Simulation summary

HfSnSiGeO8 (space group I-4, No. 82) was studied in PBE, where its computed electronic band gap equals 2.74 eV.
The Mn_Si defect in ordered Ge0.875Si0.125 (space group P3m1, No. 156) (sublattice concentration 1/4) was studied in HSEsol (remark: doubtful: the moment doesn't fit the electron count, so bands are partly filled on this k-mesh), where its computed energy gap between occupied and unoccupied states equals 0.000 eV, its net μ_spin per cell equals 4 μ_B and its max. atomic spin moment m_s equals 3.953 μ_B.